Simulation summary

Calculations on CoH(PF3)4* → Co(PF3)4* + H* on Co-precovered, Si-terminated CoSi2(111) (6.1 Co/nm²) (simulation cell of 1.49 nm² in the surface plane) with harmonic transition-state theory on rev-vdW-DF2 (remark: this method missed its lab check on clean surfaces' barriers; an adsorbed state may be short-lived; the barrier may be far too high, as the path may not begin at the reactant's lowest pose; the program warned about an electronic state; only an estimate, as no saddle converged; may be too fast, as any rise to the separated fragments isn't counted) yield a 200 °C forward rate constant, log10(k/s⁻¹) of 8.2, a 300 °C forward rate constant, log10(k/s⁻¹) of 8.7 and a 400 °C forward rate constant, log10(k/s⁻¹) of 9.1.
Calculations on AlCl2F* → AlClF* + Cl* over the clean Al-terminated D023-ZrAl3(110) surface with harmonic transition-state theory on optB88-vdW//rev-vdW-DF2 (remark: the same calculation in rev-vdW-DF2 missed its lab check on barriers) yield a 200 °C forward rate constant, log10(k/s⁻¹) of 10.7, a 300 °C forward rate constant, log10(k/s⁻¹) of 11.1, a 400 °C forward rate constant, log10(k/s⁻¹) of 11.3, a 300 °C reverse rate constant per site at unit coverages, log10(k/s⁻¹) of 11.5 and a log10 of the reaction probability per gas-surface collision at 300 °C of 0.0.
Calculations on the reaction Ru(Me-amd)2(CO)2* → Ru(Me-amd)(CO)2* + Me-amd* on Ru(10-15) precovered with 1.8 Me-amd per nm² (1.69 nm² cell, Me-amd: N,N'-dimethylacetamidinate) with harmonic transition-state theory on RPBE//rev-vdW-DF2 (remark: the barrier may be far too high, as the path may not begin at the reactant's lowest pose; may be too fast, as any rise to the separated fragments isn't counted; the reactant is unbound in this method, so this means little) yield a 200 °C forward rate constant, log10(k/s⁻¹) of 13.0, a 300 °C forward rate constant, log10(k/s⁻¹) of 13.1 and a 400 °C forward rate constant, log10(k/s⁻¹) of 13.1.
With harmonic transition-state theory on r2SCAN+rVV10//rev-vdW-DF2, we obtain for the reaction W(C6H6)2* + O* → W(C6H6)* + cyclo[CH(O)CHCHCHCHCH]* on W(110) (remark: the same calculation in rev-vdW-DF2 missed its lab check on barriers; only an estimate, as no saddle converged) a log10(k_f/s⁻¹) at 200 °C, per site at unit coverages of -4.0, a log10(k_f/s⁻¹) at 300 °C, per site at unit coverages of -1.1 and a log10(k_f/s⁻¹) at 400 °C, per site at unit coverages of 0.9.
Calculations on the decomposition of surface-bound HCHO to surface-bound CH2 and O on Mo(110) with 1.7 coadsorbed C6H6 per nm² (simulation cell of 1.75 nm² in the surface plane) with harmonic transition-state theory on rev-vdW-DF2 (remark: this method missed its lab check on clean surfaces' barriers) yield a 200 °C forward rate constant, log10(k/s⁻¹) of 8.8, a 300 °C forward rate constant, log10(k/s⁻¹) of 9.6, a 400 °C forward rate constant, log10(k/s⁻¹) of 10.2 and a 300 °C reverse rate constant per site at unit coverages, log10(k/s⁻¹) of -5.4.
Calculations on MoBr2* → MoBr* + Br* on the Si-terminated (10-11) surface of hexagonal MoSi2 with harmonic transition-state theory on rev-vdW-DF2 (remark: this method missed its lab check on barriers) yield a 200 °C forward rate constant, log10(k/s⁻¹) of 9.5, a 300 °C forward rate constant, log10(k/s⁻¹) of 10.0 and a 400 °C forward rate constant, log10(k/s⁻¹) of 10.4.
With harmonic transition-state theory on r2SCAN+rVV10//rev-vdW-DF2, we obtain for SiH4* → SiH3* + H* on Cl-precovered, Si-terminated Mo3Si(110) (8.9 Cl/nm²) (simulation cell of 1.35 nm² in the surface plane) (remark: the same calculation in rev-vdW-DF2 missed its lab check on clean surfaces' barriers; the layer rearranges into a higher form than its reference, and a lower one may exist) a 200 °C forward rate constant, log10(k/s⁻¹) of -1.3, a 300 °C forward rate constant, log10(k/s⁻¹) of 0.6, a 400 °C forward rate constant, log10(k/s⁻¹) of 2.0, a 300 °C reverse rate constant per site at unit coverages, log10(k/s⁻¹) of 7.4 and a decadic logarithm of the reactive sticking coefficient at 300 °C in the absence of blocking by the layer of -10.7.
Calculations on the reaction Cu(hfac)(cod)* → Cu(CF3C(O)CC(CF3)O)(cod)* + H* on Al-terminated θ-CuAl2(001) precovered with 3.8 C2H5 per nm² (1.83 nm² cell, cod: 1,5-cyclooctadiene, hfac: hexafluoroacetylacetonate) with harmonic transition-state theory on r2SCAN+rVV10//rev-vdW-DF2 (remark: the same calculation in rev-vdW-DF2 missed its lab check on clean surfaces' barriers; the layer rearranges into a higher form than its reference, and a lower one may exist; an adsorbed state may be short-lived; it may split as it lands; the surface itself rearranges; may be too fast, as any rise to the separated fragments isn't counted) yield a 200 °C forward rate constant, log10(k/s⁻¹) of -10.6, a 300 °C forward rate constant, log10(k/s⁻¹) of -6.4 and a 400 °C forward rate constant, log10(k/s⁻¹) of -3.4.
With harmonic transition-state theory on rev-vdW-DF2, we obtain for the Rh(hfac)(CO)2* → Rh(CF3C(O)CC(CF3)O)(CO)2* + H* step on a rhodium(211) surface precovered with 5.6 CH3 per nm² (1.78 nm² cell, hfac: hexafluoroacetylacetonate) (remark: this method missed its lab check on clean surfaces' barriers; may be too fast, as any rise to the separated fragments isn't counted) a 200 °C forward rate constant, log10(k/s⁻¹) of 2.8, a 300 °C forward rate constant, log10(k/s⁻¹) of 4.4, a 400 °C forward rate constant, log10(k/s⁻¹) of 5.6 and a decadic logarithm of the reactive sticking coefficient at 300 °C in the absence of blocking by the layer of 0.0.
With harmonic transition-state theory on rev-vdW-DF2, we obtain for the reaction CHOH* → HCO* + H* on Si-terminated ZrSi2(021) (axes c < a < b) (remark: this method missed its lab check on barriers) a 200 °C forward rate constant, log10(k/s⁻¹) of 9.7, a 300 °C forward rate constant, log10(k/s⁻¹) of 10.3, a 400 °C forward rate constant, log10(k/s⁻¹) of 10.7 and a 300 °C reverse rate constant per site at unit coverages, log10(k/s⁻¹) of 3.2.
Calculations on the reaction Al(CH3CH(CH2)CH3)(iPr-amd)* → Al(CH3CH(CH2)CH3)* + iPr-amd* on Al-terminated Ni2Al3(10-11) (iPr-amd: N,N'-diisopropylacetamidinate) with harmonic transition-state theory on rev-vdW-DF2 (remark: this method missed its lab check on barriers) yield a 200 °C forward rate constant, log10(k/s⁻¹) of 2.2, a 300 °C forward rate constant, log10(k/s⁻¹) of 4.4, a 400 °C forward rate constant, log10(k/s⁻¹) of 5.9 and a 300 °C reverse rate constant per site at unit coverages, log10(k/s⁻¹) of 1.8.
With harmonic transition-state theory on rev-vdW-DF2, we obtain for the decomposition of surface-bound BF3 to surface-bound BF2 and fluorine adatom on Ir(100) (remark: this method missed its lab check on barriers) a 200 °C forward rate constant, log10(k/s⁻¹) of 4.7, a 300 °C forward rate constant, log10(k/s⁻¹) of 5.8, a 400 °C forward rate constant, log10(k/s⁻¹) of 6.6, a 300 °C reverse rate constant per site at unit coverages, log10(k/s⁻¹) of 10.6 and a log10 of the reaction probability per gas-surface collision at 300 °C of -7.2.